HSE06 ΔSCF on r²SCAN+rVV10 geometries run on hydroxylated (0001) surface of hexagonal La2O3 with 10.0 OH groups per nm², Ta atom (in Cl4Ta; bonded to 4 Cl, and to O of the surface) of the adsorbed product of the step O-H* + TaCl5 → O-TaCl4* + HCl, coverage 0.83 per nm² (remark: not checked against measurements; one of several forms of this termination; the surface is metastable, as it has a lower form; the product may have lower forms; a little less sure, as it converged slowly; less sure for a transition metal in a compound) finished: Ta 4f7/2 binding energy shift relative to Ta bonded to 5 Cl in gas-phase TaCl5 = -2.73 eV
PBEsol ΔSCF on r²SCAN+rVV10 geometries run on bare θ-TaN(0001), ending in Ta, surface Ta atom (bonded to 3 N, and to O and 2 C of the adsorbate; 0.1 Å above the adsorbate-free surface's top heavy atom) beside reacted Mo(CO)6 (split into C5MoO5 (on Ta) and CO (on Ta)), coverage 1.12 per nm² (remark: its lab check passed, but had no case like this; the surface is metastable, as it has a lower form; other products may be lower) finished: Ta 4f7/2 BE shift from the substrate signal = 0.11 eV